Calculated properties

When the band of the scissor of SiH2 bonded to C and Ge (one mode per cell) at the reacting site after the step SiH3CH3(g) → SiH2CH3* + H* (at the two atoms of one dimer (bare Si and bare Ge)) on clean Si(001)-(2×1) surface (A_cell = 2.4 nm²) is calculated with DFT (PBEsol) (remark: the product may have lower forms), the harmonic wavenumber is 888 cm-1.
When Sn_Hf–O_i in monoclinic hafnium oxide (charge +1, C1 symmetry, local vibrational mode: the only one, mainly a stretch of O-O) is calculated with RPBE at r2SCAN's lattice (remark: its lab check passed, but had no case like this), the harmonic wavenumber is 877 cm-1.
We ran r2SCAN+rVV10 on the band of the Si-O stretch of OH bonded to Si (mixed with the bend of OH bonded to Si; motion of the slab's own bonds; 4 modes per cell) at the reacting site before the step O-H* + Hf(NEtMe)4 → O-Hf(NEtMe)3* + HNEtMe on (101) surface of α-cristobalite SiO2 with 4.9 Q³ silanols/nm² (A_cell = 1.6 nm²) (remark: such values missed their lab check in r2SCAN+rVV10) and found that its harmonic wavenumber (intensity-weighted mean) is 915 cm-1 and its harmonic wavenumber with D in place of H is 868 cm-1.
We ran PBEsol at r2SCAN's lattice on C_Al–O_i in α-alumina (charge +1, C1 symmetry, local vibrational mode: the 3rd highest of 4) (remark: its lab check passed, but had no case like this) and found that its harmonic wavenumber is 1027 cm-1.
We ran PBEsol at r2SCAN's lattice on Ge_Si–H_i in β-silicon nitride (charge -1, Cs symmetry, local vibrational mode: the highest of 2, mainly a stretch of N-H) and found that its harmonic wavenumber is 3373 cm-1.
We ran RPBE at r2SCAN's lattice on interstitial Si in 4H-SiC [P63mc] (4H polytype, charge -2, C1 symmetry, local vibrational mode: the 3rd highest of 4 found about its light atoms, in a phonon gap) (remark: its lab check passed, but had no case like this; further local modes may be missing) and found that its harmonic wavenumber is 701 cm-1.